First-principles data

We ran HSE06-D3(BJ)//r²SCAN+rVV10 with a ωB97M-V cluster correction on the reaction Ta-N-H* + AlCl3 → Ta-N-AlCl2* + HCl (next cycle's ligand exchange; following N-H* + TaCl5 → N-TaCl4* + HCl and then N-TaCl4* + NH3 → N-TaCl3(NH2)* + HCl and then N-TaCl3(NH2)* + NH3 → N-TaCl2(NH2)2* + HCl and then N-TaCl2(NH2)2* + NH3 → N-TaCl(NH2)3* + HCl and then N-TaCl(NH2)3* + NH3 → N-Ta(NH2)4* + HCl; the grafted Ta is bonded to one NH of the surface) on β-Si3N4(0001) with NH2 at 6.0 × 10¹⁴ cm⁻² and NH at 6.0 × 10¹⁴ cm⁻² (1.50 nm² supercell) (remark: not checked against measurements) and found that its ΔE_ads of the pre-reaction complex (negative when bound) is -2.85 eV, its ΔE_rxn (separated reactants → separated products) is -0.79 eV, its E(adsorbed products before desorption) − E(separated reactants) is -2.58 eV and its desorption energy of the gas-phase product is 1.79 eV.
When an In atom (bonded to 6 O; 3.90 Å from the defect) at an O vacancy holding one H (charge +1; as H on metal; the missing O was bonded to 1 In and 2 Ga; nearest metals Ga at 1.8 Å, In at 2.3 Å, Zn at 2.8 Å, Zn at 2.8 Å and Zn at 3.1 Å) in In-Ga-Zn oxide (amorphous, 1:2:1 metal atomic ratio) is calculated with LAK on r²SCAN geometries (remark: such values missed their lab check, which had only other elements; a learned potential made the glass), the ¹¹⁵In NMR quadrupolar coupling parameter C_Q is 146 MHz.